Mg-doped GaP (1.2×10¹⁶ cm⁻³) under +0.45% strain by effective-mass theory with HSE06 parameters and dopant level => impurity ionization energy 45.1 meV, rms radius r_rms 2.50 nm